Calculated properties

Crystal  System  Functional  Remark  Result
OH-terminated α-cristobalite SiO2(101) with 4.9 single Si-OH groups per nm²  band of the C-C stretch of CH3 bonded to C (one mode per cell) at the reacting site after the step O-MoCl4* + BEt3 → O-MoEtCl3* + BEt2Cl (earlier: MoCl5 binds at O-H and loses Cl as HCl), 1.6 nm² cell  r²SCAN+rVV10  the product may have lower forms  average length of the stretching bonds 1.524 Å; bond-parallel Cartesian force constant k∥ between the two bonded atoms 16.9 eV/Å²
Ru(0001), with a quarter layer of O in hcp hollows (2×2)  band of the symmetric Pt-C stretch of CH3 bonded to Pt (one mode per cell) at the reacting site after the step Pt(MeCp)Me3 → C9H15Pt* + H* (Pt(MeCp)Me3 dissociates at a C-H bond of the ring's methyl), 1.0 nm² cell  r²SCAN+rVV10  the product may have lower forms  average length of the stretching bonds 2.052 Å; bond-parallel Cartesian force constant k∥ between the two bonded atoms 10.5 eV/Å²
Si(111) with each topmost Si atom capped by a single OH group  band of the O-H stretch of OH bonded to Hf and Si (2 modes per cell) at the reacting site after the step O-H* + HfCl4 → O-HfCl3* + HCl, 1.2 nm² cell  rev-vdW-DF2  an idealized termination; the product may have lower forms  average length of the stretching bonds 0.981 Å
NH2/NH-terminated β-Si3N4(0001) (6.0 NH2 nm⁻², 6.0 NH nm⁻²)  band of the antisymmetric N-H stretch of weakly hydrogen-bonded NH2 bonded to Si (5 modes per cell) at the reacting site before the step N-MoF5* + N2H4 → N-MoF4(NHNH2)* + HF (earlier: MoF6 binds at N-H and loses F as HF; one surface proton had also moved), 1.5 nm² cell  rev-vdW-DF2  -  average length of the stretching bonds 1.020 Å
hydroxyl-covered (0001) face of alpha-Al2O3 with 15.3 bridged OH groups/nm²  band of the O-H stretch of OH bonded to two Al (one mode per cell) at the reacting site after the step O-H* + (O)2HfCl2* → (O)3HfCl* + HCl (earlier: HfCl4 binds at O-H and loses Cl as HCl, then the grafted group loses Cl as HCl to another O-H), 1.4 nm² cell  r²SCAN+rVV10  the product may have lower forms  average length of the stretching bonds 0.960 Å; bond-parallel Cartesian force constant k∥ between the two bonded atoms 50.0 eV/Å²
AlN(10-10), with one NH2 on each top Al and one H on each top N  band of the free N-H stretch of hydrogen-bonded NH2 bonded to Al (one mode per cell) at the reacting site before the step N-H* + N-Hf(NH2)3* → (N)2Hf(NH2)2* + NH3 (earlier: HfCl4 binds at N-H and loses Cl as HCl, then NH3 replaces the grafted group's Cl with NH2, releasing HCl (three times)), 0.9 nm² cell  r²SCAN+rVV10  -  average length of the stretching bonds 1.010 Å; bond-parallel Cartesian force constant k∥ between the two bonded atoms 42.3 eV/Å²
bare InP(110)  band of the Hf-P stretch of P bonded to Hf and three In (mixed with the symmetric Hf-Cl stretch of Cl bonded to Hf and In; motion of the slab's own bonds; one mode per cell) at the reacting site after the step HfCl4 → HfCl3* + Cl*, 1.5 nm² cell  r²SCAN+rVV10  the product may have lower forms  average length of the stretching bonds 2.480 Å
hydroxylated (-111) surface of monoclinic ZrO2 with 4.5 bridging OH groups per nm²  band of the Hf-O stretch of O bonded to Hf and two Zr (one mode per cell) at the reacting site after the step O-H* + HfCl4 → O-HfCl3* + HCl, 1.3 nm² cell  r²SCAN+rVV10  the product may have lower forms  average length of the stretching bonds 2.008 Å; bond-parallel Cartesian force constant k∥ between the two bonded atoms 10.6 eV/Å²; contrib. of named motion to band 43 %
W(110) with a (2×1) half-layer of O in threefold hollows  band of the C-H stretch of CH3 bonded to N (the lower in wavenumber of 2 such; one mode per cell) at the reacting site after the step SiMe3(NMe2) → SiMe3* + NMe2*, 1.1 nm² cell  r²SCAN+rVV10  the product may have lower forms  average length of the stretching bonds 1.110 Å; bond-parallel Cartesian force constant k∥ between the two bonded atoms 24.0 eV/Å²
Ir(111) (clean)  band of the C-C stretch of CH bonded to two C and Pt (the 2nd highest in wavenumber of 3 such; one mode per cell) at the reacting site after the step Pt(MeCp)Me3 → C9H15Pt* + H* (Pt(MeCp)Me3 dissociates at a C-H bond of the ring's methyl), 1.0 nm² cell  DFT (PBEsol)  the product may have lower forms  average length of the stretching bonds 1.432 Å
hydroxylated (001) surface of monoclinic HfO2 with 7.6 bridging OH groups per nm²  band of the antisymmetric Hf-O stretch of OH bonded to two Hf (mixed with the bend of OH bonded to two Hf; one mode per cell) at the reacting site after the step O-H* + (O)2HfCl2* → (O)3HfCl* + HCl (earlier: HfCl4 binds at O-H and loses Cl as HCl, then the grafted group loses Cl as HCl to another O-H; one surface proton had also moved), 1.1 nm² cell  rev-vdW-DF2  the product may have lower forms  average length of the stretching bonds 2.176 Å
Ge(100)-(2×1), with one H on each dimer atom  band of the N-C stretch of CH2 bonded to C and N (mixed with the N-C stretch of CH3 bonded to N; the lower in wavenumber of 2 such; one mode per cell) at the reacting site after the step Ge-H* + Hf(NEtMe)4 → Ge-Hf(NEtMe)3* + HNEtMe, 1.3 nm² cell  rev-vdW-DF2  the product may have lower forms  average length of the stretching bonds 1.459 Å
bare Mo(110)  band of the Si-H stretch of SiH bonded to four Mo (one mode per cell) at the reacting site after the step SiH3* → SiH2* + H* (earlier: SiH4 dissociates at its bond to H), 1.1 nm² cell  r²SCAN+rVV10  the product may have lower forms  average length of the stretching bonds 1.487 Å; bond-parallel Cartesian force constant k∥ between the two bonded atoms 16.6 eV/Å²
bare Si0.25Ge0.75(001)-2×1  band of the symmetric B-H stretch of BH2 bonded to Si (one mode per cell) at the reacting site after the step BH3(g) → BH2* + H* (at the two atoms of one dimer (bare Si and bare Si)), 2.5 nm² cell  rev-vdW-DF2  the product may have lower forms  average length of the stretching bonds 1.202 Å